MnFeCo2Pd6 [P21/m]
functional: HSE
remark: doubtful: it includes the strain energy of another functional's geometry
formation enthalpy: -0.39 eV/atom

Nb2CoNiSi4 [Pm]
functional: optPBE-vdW
remark: doubtful: it includes the strain energy of another functional's geometry
formation enthalpy: -0.37 eV/atom

Co₂WAl₂ [I4/mmm]
functional: PET-OMat-S (machine-learned potential)
formation enthalpy: 0.22 eV/atom

Ba₄AsI₅ [Immm]
functional: DFT-LDA
remark: doubtful: it includes the strain energy of another functional's geometry
formation enthalpy: -1.91 eV/atom

PdAgSn₄ [P4/mmm]
functional: PET-OMAD-S (machine-learned potential)
formation enthalpy: -0.22 eV/atom

GeSbS [C2/m]
functional: r²SCAN
remark: doubtful: it includes the strain energy of another functional's geometry
formation enthalpy: -0.13 eV/atom

Ni₈As₂P [C2/m]
functional: r²SCAN
formation enthalpy: -0.27 eV/atom

Sc₃IrRhGa [I4/mmm]
functional: GGA-PBEsol
formation enthalpy: -0.89 eV/atom

SrSc₂HfO₆ [P4/mmm]
functional: HSE
formation enthalpy: -2.96 eV/atom

Ti₃NbAl₂ [P4/mmm]
functional: revTPSS
formation enthalpy: -0.28 eV/atom

ZrNbSnS₆ [Cm]
functional: rev-vdW-DF2
formation enthalpy: -1.08 eV/atom

Ru3Ni3Ge2Si2 [Cm]
functional: GGA-PBEsol
formation enthalpy: -0.30 eV/atom

Cu₇Si₂ [P3̄m1]
functional: HSE
remark: doubtful: it includes the strain energy of another functional's geometry
formation enthalpy: -0.03 eV/atom

Hf₃Pt₂NiSi₃ [Imm2]
functional: PET-OMat-S (machine-learned potential)
formation enthalpy: -0.93 eV/atom

HfSb₂ (hafnium diantimonide) [Pnma]
functional: HSE
remark: doubtful: it includes the strain energy of another functional's geometry
formation enthalpy: -0.51 eV/atom

TiIr₂Ge [Fm3̄m]
functional: PET-OMat-S (machine-learned potential)
formation enthalpy: -0.41 eV/atom

B₃Al₄As₆Sb [Imm2]
functional: HSE
remark: doubtful: it includes the strain energy of another functional's geometry
formation enthalpy: -0.15 eV/atom

Cr₂Ni₂AgAu₃ [Fmmm]
functional: r2SCAN+rVV10
formation enthalpy: 0.09 eV/atom

IrRhZnGa [F4̄3m]
functional: SCAN+rVV10
formation enthalpy: -0.52 eV/atom

Zr₅C₄ [R3̄m]
functional: GGA-PBEsol
formation enthalpy: -0.85 eV/atom

HfNbSe₂Te₂ [P3m1]
functional: DFT-LDA
remark: doubtful: it includes the strain energy of another functional's geometry
formation enthalpy: -0.81 eV/atom

KNa5As2 [Immm]
functional: HSE
formation enthalpy: -0.42 eV/atom

In2Al3N3P2 [R3m]
functional: SevenNet-0 (machine-learned potential)
remark: doubtful: it relaxed to a cell whose proportions differ from the given one's by over 8%
formation enthalpy: -0.39 eV/atom

InAsS2 [C2/m]
functional: PET-OMat-S (machine-learned potential)
formation enthalpy: -0.33 eV/atom

Hf₅W₄ [I4/mmm]
functional: GGA-PBEsol
formation enthalpy: 0.07 eV/atom

ordered In₀.₈Al₀.₂P₀.₆As₀.₄ [Imm2]
functional: MS0
formation enthalpy: -0.35 eV/atom

TaRu₄Au [F4̄3m]
functional: TM
formation enthalpy: 0.25 eV/atom

NiCu6 [C2/m]
functional: r²SCAN
remark: doubtful: it includes the strain energy of another functional's geometry
formation enthalpy: 0.01 eV/atom

MgPtSi [Pnma]
functional: GGA-PBEsol
formation enthalpy: -0.76 eV/atom

In2B4P3Sb3 [P3m1]
functional: GGA-PBEsol
formation enthalpy: 0.16 eV/atom

W₂Nb₂C₃ [C2/m]
functional: RPA@r2SCAN
formation enthalpy: -0.27 eV/atom

DyFe8Cd3 [R3m]
functional: GGA-PBE
formation enthalpy: 0.13 eV/atom